{"formula": "rhombohedral GeSe", "sg": "R3m, rhombohedral", "case": "(11-20) surface plane, d_slab = 15.7 Å", "xc": "TPSS", "remark": "doubtful: it includes the strain energy of another functional's geometry", "specific surface energy [J/m2]": 0.2}
{"formula": "pyrite-type IrS2", "case": "(001) surface plane, d_slab = 8.5 Å", "xc": "PBE", "work function Φ [eV]": 5.0}
{"formula": "orthorhombic ZnNiAs2Te2", "sg": "Pmn21, orthorhombic", "case": "(100) surface plane, d_slab = 4.3 Å", "xc": "PBEsol", "specific surface energy [J/m2]": 0.4}
{"formula": "tetragonal NiTiSi4", "sg": "P4/mmm, tetragonal", "xc": "MACE-MPA-0 (machine-learned potential)", "isotropic shear modulus μ (Hill approximation) [GPa]": 71.28, "VRH-averaged elastic modulus E [GPa]": 181.9, "elastic constant C11 [GPa]": 214.3, "elastic constant C12 [GPa]": 75.09, "elastic constant C13 [GPa]": 107.1, "elastic constant C33 [GPa]": 212.2}
{"formula": "hexagonal CrMoC2", "sg": "P63/mmc, hexagonal", "case": "substitutional vanadium impurity at the Mo site, 1 in every 8 substituted", "xc": "r²SCAN", "remark": "doubtful: it includes the strain energy of another functional's geometry", "ΔE_sub [eV]": -0.5}
{"formula": "tetragonal HfGeZrTiO8", "sg": "I-4, tetragonal", "xc": "SevenNet-0+D3(BJ) (machine-learned potential)", "formation enthalpy [eV per atom]": -3.0}
{"formula": "β-MoB", "sg": "Cmcm, orthorhombic", "case": "(001) surface plane, d_slab = 6.1 Å", "xc": "PBEsol", "specific surface energy [J/m2]": 3.8}
{"formula": "rhombohedral ordered GaP0.4As0.6", "sg": "R3m, rhombohedral", "case": "(11-20) surface plane, d_slab = 4.0 Å", "xc": "PBE", "specific surface energy [J/m2]": 0.5}
{"formula": "trigonal SnPb2S2Se", "sg": "P3m1, trigonal", "case": "neutral Pb vacancy (next to 3 S and 3 Se), cell size N_atoms = 24", "xc": "PBE", "average outward relaxation of the first-neighbor shell around the defect [angstrom]": 0.210, "maximum displacement of a host atom from its unrelaxed position [angstrom]": 0.349}
{"formula": "TiNi", "case": "(010) surface slab, t ≈ 10 Å, outermost Ni atoms replaced with Pt", "xc": "r²SCAN", "density of states within about 0.2 eV of the Fermi energy [states/eV per atom]": 1.025}
{"formula": "tetragonal Ca4PSbO", "sg": "I4mm, tetragonal", "case": "neutral Ca vacancy (6-fold site), cell size N_atoms = 35", "xc": "PBEsol", "calculated largest Eg near the Fermi energy [eV]": 1.263, "calculated gap between the highest occupied and lowest unoccupied levels [eV]": 0.000}
{"formula": "tetragonal Si2CGe", "sg": "P-4m2, tetragonal", "case": "neutral C vacancy, cell size N_atoms = 32", "xc": "GFN1-xTB (tight binding)", "density of states within about 0.4 eV of the Fermi energy [states/eV per atom]": 0.266}
{"formula": "α-LiAlO2", "sg": "R-3m", "case": "(11-20) surface, 8.4 Å film", "xc": "rSCAN", "remark": "doubtful: it includes the strain energy of another functional's geometry", "specific surface energy [J/m2]": 2.3}
{"formula": "CdCl2", "sg": "R-3m", "case": "sheet, 5 layers", "xc": "PBEsol+D3(BJ)", "ionisation energy [eV]": 7.9}
{"formula": "cubic Fe4TaCa", "sg": "F-43m, cubic", "case": "substitutional Sc impurity at the Ta site, 1 in every 4 substituted", "xc": "PBEsol", "lattice constant a [angstrom]": 6.902, "mean dopant–neighbour distance over the 16 closest atoms [angstrom]": 2.922, "change in average atomic volume [%]": 0.677}
{"formula": "BAs", "case": "2D form", "xc": "HSEsol", "remark": "doubtful: differences from other cells or methods may come from unequal k-meshes, smearings or other settings", "calculated largest Eg near the Fermi energy [eV]": 1.169, "calculated gap between the highest occupied and lowest unoccupied levels [eV]": 1.169}
{"formula": "hexagonal Ga2Y", "sg": "P6/mmm, hexagonal", "case": "substitutional Cd impurity at the Ga site, 1 in every 16 substituted", "xc": "PBEsol", "remark": "doubtful", "ΔE_sub [eV]": 0.6}
{"formula": "Al2PAs", "sg": "R3m", "case": "neutral As-on-P antisite, under +1.2% of biaxial strain in the (0001) plane ({111} on the underlying cubic axes), 52-atom cell", "xc": "PBEsol", "calculated largest Eg near the Fermi energy [eV]": 1.305}
{"formula": "hexagonal Sn2CuAu", "sg": "P-6m2, hexagonal", "case": "(11-20) surface plane, d_slab = 10.6 Å", "xc": "r²SCAN", "remark": "doubtful: it includes the strain energy of another functional's geometry", "specific surface energy [J/m2]": 0.8}
{"formula": "orthorhombic CoRuV2Si2", "sg": "Pmn21, orthorhombic", "case": "(100) surface plane, d_slab = 5.5 Å", "xc": "r²SCAN", "calculated band gap [eV]": 0.0}
{"formula": "rhombohedral Zr3CN", "sg": "R-3, rhombohedral", "case": "(0001) surface plane, d_slab = 10.5 Å", "xc": "PET-OMat-S (machine-learned potential)", "specific surface energy [J/m2]": 2.6}
{"formula": "Li2ZnGe", "sg": "F-43m", "case": "(110) surface, 6.5 Å film", "xc": "PBEsol", "calculated band gap [eV]": 0.0}
{"formula": "rhombohedral ordered Sc0.8In0.2N", "sg": "R-3m, rhombohedral", "xc": "PBE", "calculated largest Eg near the Fermi energy [eV]": 0.500, "calculated gap between the highest occupied and lowest unoccupied levels [eV]": 0.500}
{"formula": "monoclinic ordered CoGe0.5Si0.5", "sg": "P21, monoclinic", "case": "(100) surface plane, d_slab = 13.4 Å", "xc": "PBEsol", "specific surface energy [J/m2]": 1.8}
{"formula": "CuSn3O4", "sg": "Pmm2", "case": "sheet, 1 layer", "xc": "PBE+D3+U", "remark": "doubtful", "work function Φ [eV]": 4.9}
{"formula": "hexagonal Ir3LaB2", "sg": "P6/mmm, hexagonal", "xc": "PBEsol", "density of states within about 0.4 eV of the Fermi energy [states/eV per atom]": 0.384}
{"formula": "B19 TiPt", "sg": "Pmma", "xc": "PW91", "density of states within about 0.2 eV of the Fermi energy [states/eV per atom]": 0.982, "Fermi-surface average of vF [10⁵ m/s]": 3.436}
{"formula": "MgHgSeTe", "sg": "P3m1", "case": "neutral Se vacancy, 36-atom cell", "xc": "PBE", "calculated largest Eg near the Fermi energy [eV]": 0.561, "calculated gap between the highest occupied and lowest unoccupied levels [eV]": 0.561}
{"formula": "rhombohedral Si5CGe4", "sg": "R3m, rhombohedral", "case": "(11-20) surface plane, d_slab = 5.6 Å", "xc": "PET-OMAD-S (machine-learned potential)", "specific surface energy [J/m2]": 0.9}
{"formula": "beta-Si3N4", "sg": "P63/m", "case": "In substituting for Si, 1 in 12", "xc": "PBEsol", "remark": "doubtful: the moment doesn't fit the electron count, so bands are partly filled on this k-mesh", "calculated largest Eg near the Fermi energy [eV]": 3.912, "calculated gap between the highest occupied and lowest unoccupied levels [eV]": 0.000, "experimental value": "undoped Si3N4 (amorphous): band gap = 5.0 eV (stoichiometric)"}
{"formula": "triclinic SnTiSiO6", "sg": "P1, triclinic", "xc": "PBEsol", "remark": "doubtful", "reciprocal of the direction-averaged inverse hole effective mass [m_e]": 3.769}
{"formula": "trigonal Y3C2I", "sg": "P-3m1, trigonal", "case": "substitutional P impurity at the C site, 1 in every 8 substituted", "xc": "PET-OMAD-S+D3(BJ) (machine-learned potential)", "ΔE_sub [eV]": -2.2}